Simulation summary

Butanethiol adsorbed on hydroxylated rutile SnO2(110), with 4.7 terminal OH and 4.7 bridging OH per nm² (1.29 nm² surface unit cell) was studied in r²SCAN+rVV10 (remark: sensitive to the slab's thickness), where its adsorption-induced dipole moment per cell, positive if its positive end points away from the surface equals 0.07 e Å, its zero-point energy (ZPE) contribution to the adsorption energy equals 0.03 eV and its adsorption entropy ΔS$_{ads}$ at 250 °C and 1 bar, harmonic approximation equals -172 J/(mol K).
Within r²SCAN+rVV10, H2 adsorbed on amorphous Al2O3 with 7.2 OH per nm², carrying the product of Ru(dmbd)(CO)3 → Ru(dmbd)(CO)2* + CO (1.11 nm² cell) (remark: one patch of a glass that a learned potential made; the slab has a lower form) is found to have an adsorption-induced dipole moment per cell, positive if its positive end points away from the surface of -0.01 e Å, a zero-point energy (ZPE) contribution to the adsorption energy of 0.05 eV and an adsorption entropy ΔS$_{ads}$ at 250 °C and 1 bar, harmonic approximation of -68 J/(mol K).
Within r²SCAN+rVV10, 2,2,6,6-tetramethyl-3,5-heptanedione (enol) adsorbed on methylated amorphous SiO2 (a model of SiOCH), with 2.8 Si-CH3 and 1.4 OH per nm² (1.45 nm² cell) (remark: one patch of a glass that a learned potential made; the slab may have a lower form) is found to have an adsorption-induced dipole moment per cell, positive if its positive end points away from the surface of 0.25 e Å, a zero-point energy (ZPE) contribution to the adsorption energy of 0.06 eV and an adsorption entropy ΔS$_{ads}$ at 250 °C and 1 bar, harmonic approximation of -207 J/(mol K).
H2 adsorbed on amorphous HfO2 with 6.7 OH per nm², carrying the product of MoOCl4 → MoOCl3* + Cl* (1.19 nm² cell) was studied in r²SCAN+rVV10 (remark: one patch of a glass that a learned potential made; the precursor's own reaction is doubtful; the reference surface relaxed to a lower form), where its adsorption-induced dipole moment per cell, positive if its positive end points away from the surface equals 0.01 e Å, its zero-point energy (ZPE) contribution to the adsorption energy equals 0.02 eV and its adsorption entropy ΔS$_{ads}$ at 250 °C and 1 bar, harmonic approximation equals -44 J/(mol K).
MoOF4 adsorbed on silicon (100) surface, 2×1 dimer reconstruction, with one hydrogen atom on each dimer atom (1.18 nm² surface unit cell) was studied in r²SCAN+rVV10 (remark: an electron probably moves on adsorption), where its adsorption-induced dipole moment per cell, positive if its positive end points away from the surface equals -0.26 e Å, its zero-point energy (ZPE) contribution to the adsorption energy equals 0.01 eV and its adsorption entropy ΔS$_{ads}$ at 250 °C and 1 bar, harmonic approximation equals -158 J/(mol K).
Within r²SCAN+rVV10, tricarbonyl(cycloheptatriene)molybdenum adsorbed on native copper oxide modeled as Cu$_{2}$O(100) with 5.6 bridging OH nm⁻² (1.43 nm² surface unit cell) is found to have an adsorption-induced dipole moment per cell, positive if its positive end points away from the surface of 0.28 e Å, a zero-point energy (ZPE) contribution to the adsorption energy of 0.02 eV and an adsorption entropy ΔS$_{ads}$ at 250 °C and 1 bar, harmonic approximation of -192 J/(mol K).
Within r²SCAN+rVV10, imidazole adsorbed on amorphous Si3N4 with 4.3 NH2 and 4.3 NH per nm² (1.16 nm² cell) (remark: one patch of a glass that a learned potential made; the slab has a lower form) is found to have an adsorption-induced dipole moment per cell, positive if its positive end points away from the surface of -0.31 e Å, a zero-point energy (ZPE) contribution to the adsorption energy of 0.06 eV and an adsorption entropy ΔS$_{ads}$ at 250 °C and 1 bar, harmonic approximation of -171 J/(mol K).
1,2-ethanedithiol adsorbed on bare W(110) surface (1.13 nm² surface unit cell) was studied in r²SCAN+rVV10, where its adsorption-induced dipole moment per cell, positive if its positive end points away from the surface equals 0.93 e Å, its adsorbate-induced work function shift equals -1.50 eV, its zero-point energy (ZPE) contribution to the adsorption energy equals 0.06 eV and its adsorption entropy ΔS$_{ads}$ at 250 °C and 1 bar, harmonic approximation equals -217 J/(mol K).
Trimethoxy(propyl)silane adsorbed on bare Pt(111) surface (1.07 nm² surface unit cell) was studied in r²SCAN+rVV10 (remark: its electronic state is in doubt), where its adsorption-induced dipole moment per cell, positive if its positive end points away from the surface equals 0.85 e Å, its adsorbate-induced work function shift equals -1.43 eV, its zero-point energy (ZPE) contribution to the adsorption energy equals 0.00 eV and its adsorption entropy ΔS$_{ads}$ at 250 °C and 1 bar, harmonic approximation equals -223 J/(mol K).
Within r²SCAN+rVV10, GeH4 adsorbed on Si$_{0.5}$Ge$_{0.5}$(100)-(2×1) slab with one H adsorbed on each atom of the surface dimers (1.22 nm² surface unit cell) (remark: one random arrangement of the alloy) is found to have an adsorption-induced dipole moment per cell, positive if its positive end points away from the surface of 0.01 e Å, a zero-point energy (ZPE) contribution to the adsorption energy of 0.03 eV and an adsorption entropy ΔS$_{ads}$ at 250 °C and 1 bar, harmonic approximation of -111 J/(mol K).
Within r²SCAN+rVV10, trimethylamine adsorbed on bare Ru(0001) surface (1.01 nm² surface unit cell) is found to have an adsorption-induced dipole moment per cell, positive if its positive end points away from the surface of 0.68 e Å, an adsorbate-induced work function shift of -1.23 eV, a zero-point energy (ZPE) contribution to the adsorption energy of 0.04 eV and an adsorption entropy ΔS$_{ads}$ at 250 °C and 1 bar, harmonic approximation of -167 J/(mol K).
Bis(tert-butylimido)bis(dimethylamido)molybdenum adsorbed on amorphous Ta2O5 with 4.7 OH per nm² (1.27 nm² cell) was studied in r²SCAN+rVV10 (remark: a lower, reacted state exists; crowded by its periodic images; one patch of a glass that a learned potential made; the slab has a lower form), where its adsorption-induced dipole moment per cell, positive if its positive end points away from the surface equals 0.19 e Å, its zero-point energy (ZPE) contribution to the adsorption energy equals 0.13 eV and its adsorption entropy ΔS$_{ads}$ at 250 °C and 1 bar, harmonic approximation equals -267 J/(mol K).
Within r²SCAN+rVV10, butanethiol adsorbed on θ-TaN(0001), with a full layer of NH in the places of the next N (0.89 nm² surface unit cell) (remark: a structure isn't fully relaxed) is found to have an adsorption-induced dipole moment per cell, positive if its positive end points away from the surface of -0.15 e Å, an adsorbate-induced work function shift of 0.31 eV, a zero-point energy (ZPE) contribution to the adsorption energy of 0.03 eV and an adsorption entropy ΔS$_{ads}$ at 250 °C and 1 bar, harmonic approximation of -173 J/(mol K).
Within r²SCAN+rVV10, GeCl4 adsorbed on a-Si$_{2}$N$_{2}$O (NH$_{2}$: 1.7 nm⁻², OH: 3.4 nm⁻², NH: 3.4 nm⁻²) (1.18 nm² surface unit cell) (remark: includes a surface proton's move; one patch of a glass that a learned potential made; the slab has a lower form) is found to have an adsorption-induced dipole moment per cell, positive if its positive end points away from the surface of -0.71 e Å, a zero-point energy (ZPE) contribution to the adsorption energy of 0.09 eV and an adsorption entropy ΔS$_{ads}$ at 250 °C and 1 bar, harmonic approximation of -184 J/(mol K).
Pentanenitrile adsorbed on bare Cu(111) surface (0.88 nm² surface unit cell) was studied in r²SCAN+rVV10, where its adsorption-induced dipole moment per cell, positive if its positive end points away from the surface equals 0.83 e Å, its adsorbate-induced work function shift equals -1.70 eV, its zero-point energy (ZPE) contribution to the adsorption energy equals 0.00 eV and its adsorption entropy ΔS$_{ads}$ at 250 °C and 1 bar, harmonic approximation equals -171 J/(mol K).
Aniline adsorbed on bare WC(0001), ending in W (0.88 nm² surface unit cell) was studied in r²SCAN+rVV10, where its adsorption-induced dipole moment per cell, positive if its positive end points away from the surface equals 0.79 e Å, its adsorbate-induced work function shift equals -1.62 eV, its zero-point energy (ZPE) contribution to the adsorption energy equals -0.05 eV and its adsorption entropy ΔS$_{ads}$ at 250 °C and 1 bar, harmonic approximation equals -216 J/(mol K).
Within r²SCAN+rVV10, tetraisopropoxohafnium adsorbed on amorphous WO3 with 4.1 OH per nm² (a model of tungsten's native oxide) (1.46 nm² cell) (remark: one patch of a glass that a learned potential made) is found to have an adsorption-induced dipole moment per cell, positive if its positive end points away from the surface of 0.90 e Å, a zero-point energy (ZPE) contribution to the adsorption energy of 0.12 eV and an adsorption entropy ΔS$_{ads}$ at 250 °C and 1 bar, harmonic approximation of -291 J/(mol K).
Within r²SCAN+rVV10, (dimethylamino)trimethylsilane adsorbed on Ge(100)-(2×1), with one H on each dimer atom (1.28 nm² cell) is found to have an adsorption-induced dipole moment per cell, positive if its positive end points away from the surface of 0.16 e Å, a zero-point energy (ZPE) contribution to the adsorption energy of 0.01 eV and an adsorption entropy ΔS$_{ads}$ at 250 °C and 1 bar, harmonic approximation of -167 J/(mol K).
Within r²SCAN+rVV10, tricarbonyl(trimethylenemethane)ruthenium adsorbed on wurtzite CoO(0001) with 5.7 bridging OH per nm² (a model of cobalt's native oxide) (1.40 nm² cell) is found to have an adsorption-induced dipole moment per cell, positive if its positive end points away from the surface of 0.02 e Å, a zero-point energy (ZPE) contribution to the adsorption energy of 0.01 eV and an adsorption entropy ΔS$_{ads}$ at 250 °C and 1 bar, harmonic approximation of -175 J/(mol K).
Within r²SCAN+rVV10, (1-ethyl-1,4-cyclohexadiene)(ethylbenzene)ruthenium adsorbed on bare Mo(110) surface (1.12 nm² surface unit cell) (remark: crowded by its periodic images; the adsorbed molecule has a nearly broken bond) is found to have an adsorption-induced dipole moment per cell, positive if its positive end points away from the surface of 0.91 e Å, an adsorbate-induced work function shift of -1.52 eV, a zero-point energy (ZPE) contribution to the adsorption energy of -0.25 eV and an adsorption entropy ΔS$_{ads}$ at 250 °C and 1 bar, harmonic approximation of -203 J/(mol K).
Within r²SCAN+rVV10, methoxytrimethylsilane adsorbed on bare TiN(100) (1.16 nm² cell) is found to have an adsorption-induced dipole moment per cell, positive if its positive end points away from the surface of 0.43 e Å, an adsorbate-induced work function shift of -0.69 eV, a zero-point energy (ZPE) contribution to the adsorption energy of 0.04 eV and an adsorption entropy ΔS$_{ads}$ at 250 °C and 1 bar, harmonic approximation of -199 J/(mol K).
Acetylacetone (enol) adsorbed on bare Co(0001) surface (0.84 nm² surface unit cell) was studied in r²SCAN+rVV10, where its adsorption-induced dipole moment per cell, positive if its positive end points away from the surface equals 0.52 e Å, its adsorbate-induced work function shift equals -1.10 eV, its zero-point energy (ZPE) contribution to the adsorption energy equals -0.03 eV and its adsorption entropy ΔS$_{ads}$ at 250 °C and 1 bar, harmonic approximation equals -207 J/(mol K).
Butanal adsorbed on Mo native oxide, modeled as a-MoO$_{3}$ with 4.1 OH/nm² (1.46 nm² surface unit cell) was studied in r²SCAN+rVV10 (remark: one patch of a glass that a learned potential made), where its adsorption-induced dipole moment per cell, positive if its positive end points away from the surface equals 0.58 e Å, its zero-point energy (ZPE) contribution to the adsorption energy equals 0.07 eV and its adsorption entropy ΔS$_{ads}$ at 250 °C and 1 bar, harmonic approximation equals -177 J/(mol K).
WF6 adsorbed on disordered RuO$_{2}$ on Ru(0001) with an OH density of 3.8 nm⁻² (ruthenium native-oxide model) (1.57 nm² surface unit cell) was studied in r²SCAN+rVV10 (remark: includes a rearrangement of the surface; one patch of a glass that a learned potential made), where its adsorption-induced dipole moment per cell, positive if its positive end points away from the surface equals -0.40 e Å, its adsorbate-induced work function shift equals 0.46 eV, its zero-point energy (ZPE) contribution to the adsorption energy equals 0.05 eV and its adsorption entropy ΔS$_{ads}$ at 250 °C and 1 bar, harmonic approximation equals -183 J/(mol K).
(dimethylamino)trimethylsilane adsorbed on bare CoSi$_{2}$(111) slab with a Si-Co-Si top trilayer (1.10 nm² surface unit cell) was studied in r²SCAN+rVV10, where its adsorption-induced dipole moment per cell, positive if its positive end points away from the surface equals 0.93 e Å, its adsorbate-induced work function shift equals -1.56 eV, its zero-point energy (ZPE) contribution to the adsorption energy equals 0.08 eV and its adsorption entropy ΔS$_{ads}$ at 250 °C and 1 bar, harmonic approximation equals -210 J/(mol K).
Dichlorobis(cyclopentadienyl)hafnium adsorbed on AlN(0001), with NH2 on three in four of the top Al atoms and NH3 on the rest (1.00 nm² cell) was studied in r²SCAN+rVV10 (remark: the polar slab has an unscreened field), where its adsorption-induced dipole moment per cell, positive if its positive end points away from the surface equals -0.28 e Å, its zero-point energy (ZPE) contribution to the adsorption energy equals 0.01 eV and its adsorption entropy ΔS$_{ads}$ at 250 °C and 1 bar, harmonic approximation equals -185 J/(mol K).
Trimethoxy(propyl)silane adsorbed on amorphous TiO2 with 4.1 OH per nm² (1.46 nm² cell) was studied in r²SCAN+rVV10 (remark: one patch of a glass that a learned potential made), where its adsorption-induced dipole moment per cell, positive if its positive end points away from the surface equals 0.56 e Å, its zero-point energy (ZPE) contribution to the adsorption energy equals 0.07 eV and its adsorption entropy ΔS$_{ads}$ at 250 °C and 1 bar, harmonic approximation equals -238 J/(mol K).
H2O adsorbed on a full inhibitor layer of aniline (bound by aniline + OH* → C6H6N* + H2O; 2.3 per nm²) on hydroxylated m-ZrO$_{2}$($\bar{1}$11) with 4.5 × 10¹⁴ bridging OH/cm² (1.33 nm² surface unit cell) was studied in r²SCAN+rVV10, where its adsorption-induced dipole moment per cell, positive if its positive end points away from the surface equals 0.20 e Å, its zero-point energy (ZPE) contribution to the adsorption energy equals 0.12 eV and its adsorption entropy ΔS$_{ads}$ at 250 °C and 1 bar, harmonic approximation equals -147 J/(mol K).